| Crystal | Space group | Functional | Remark | Volume [Å³/atom] |
|---|---|---|---|---|
| Hf2Pt2InSb | I-42d | PET-OMat-S+D3(BJ) (machine-learned potential) | - | 21 |
| SnGe5C2 | Pmm2 | GGA-PBEsol | - | 17 |
| PrSn2 | Cmmm | GGA-PBEsol | - | 26 |
| In3Al2P3Sb2 | R3m | r²SCAN | - | 27 |
| Si2CGe | Pmc2_1 | r²SCAN | - | 15 |
| Ca2AsH | P4/nmm | r²SCAN | - | 20 |
| CdHg2S3 | Cc | PET-MAD-S 1.6+D3(BJ) (machine-learned potential) | - | 25 |
| B3NPAs | Cm | r²SCAN | - | 11 |
| Li2AlGaSe4 | P-42m | GGA-PBEsol | - | 23 |
| Cu3Ag6Pd3Sn4 | Cm | SevenNet-0 (machine-learned potential) | - | 17 |
| V4MnAl | P4/mmm | GGA-PBEsol | - | 13 |
| MgCdHf2Ti2O10 | Cm | MACE-MPA-0 (machine-learned potential) | - | 13 |
| Li2CaY3S6 | C2/m | SG4 | - | 20 |
| Sc3Pt2Ga3 | P-62m | GGA-PBEsol | - | 18 |
| SnP2O6F2 | P-3 | SevenNet-l3i5+D3(BJ) (machine-learned potential) | - | 14 |
| Sc2CrO6 | I-42m | PET-MAD-S 1.6 (machine-learned potential) | - | 12 |
| BaHfSe3 | Cmcm | GGA-PBEsol | - | 29 |
| Pt2MgGa2 | Cm | r²SCAN | - | 17 |
| Li2EuGeS4 | I-42m | GGA-PBEsol | - | 20 |
| La3GeS2 | Immm | GGA-PBEsol | - | 26 |
| Ca2FeO3Br | P4/nmm | r2SCAN+D3(BJ) | not the ground state | 15 |
| Y3Rh2Ag | P4/mmm | MACE-MPA-0 (machine-learned potential) | - | 22 |
| Zr2Nb2Ta4Si3Ge | I4mm | GAM | - | 17 |
| Fe6ZnGe | P4/mmm | SevenNet-l3i5 (machine-learned potential) | - | 12 |
| PdIn | P213 | CHGNet 0.3.0 (machine-learned potential) | - | 19 |
| CaY2O4 | Cmcm | r²SCAN | - | 14 |
| K2IrCl2Br4 | C2/m | r²SCAN | - | 29 |
| Zr2MoGe2 | P4/mbm | GGA-PBEsol | - | 17 |
| Sn2Ge6Se6TeS | Imm2 | HSE06 | - | 24 |
| ScTeSe | Cmcm | r2SCAN+rVV10 | - | 27 |
| Cs2AgCoI2Cl4 | C2/m | HSE06 | - | 35 |
| FeCo5Al6 | Cmmm | GGA-PBEsol | - | 11 |